DFT results

unsupported 6-cation-layer ZrO₂ (101) slab cleaved from the tetragonal P42/nmc phase, indexed on a 3.6 × 3.6 × 5.2 Å cell, with 2 H2O taken up on each face, doped with 1 Al for Zr and 1 interstitial H per 45 Å² cell, dopants in the second cation layer
functional: r²SCAN+rVV10
remark: not checked against measurements
mean change on doping in the bond vectors of cation layer 1 (counted from the face near the dopants): 0.38 Å
mean change on doping in the bond vectors of cation layer 2 (counted from the face near the dopants): 0.28 Å
mean change on doping in the bond vectors of cation layer 3 (counted from the face near the dopants): 0.10 Å
mean change on doping in the bond vectors of cation layer 4 (counted from the face near the dopants): 0.03 Å
mean change on doping in the bond vectors of cation layer 5 (counted from the face near the dopants): 0.01 Å
mean change on doping in the bond vectors of cation layer 6 (counted from the face near the dopants): 0.01 Å